Crystal & Symmetry & Method & Spin-wave stiffness constant D [meV Å²] & Micromagnetic exchange stiffness [pJ/m] \\
\hline
orthorhombic MnPtCr$_{2}$O$_{8}$ & Cmmm, no. 65 & DFT (r2SCAN) & 1250 & 4.3 \\